Computed values

compound; space group; case; functional; result
Mg1 O2 Zn1; P3m1; point defect Al_Zn (site 1 of 2), 1 in every 8 substituted; PBE; "a-axis lattice constant 3.293 Å; c lattice constant 10.46 Å; mean dopant-site bond length (CN = 4) 1.818 Å; change in cell volume per atom -0.067 %"
B2 Ge1 O6 Pb1; R-3; -; PBE; "a-axis lattice constant 4.850 Å; c lattice constant 16.84 Å"
magnesium metasilicate (MgSiO₃); C2/m; -; LDA; "a-axis lattice constant 12.32 Å; b-axis lattice constant 2.883 Å; c lattice constant 5.569 Å"
Bi1 Pd1 Sb1; P-1; -; PBE; "a-axis lattice constant 4.231 Å; b-axis lattice constant 5.586 Å; c lattice constant 6.806 Å; theoretical density 9.718 g/cm^3; mean distance to the closest neighbouring atom 2.806 Å; shortest interatomic distance 2.761 Å"